BaRu2O6 (space group P-31m) by LAK => average volume per atom 15.1 Å³/atom
alpha-O (space group C2/m), under 4.5 GPa by HSE06+D3 => average volume per atom 13.3 Å³/atom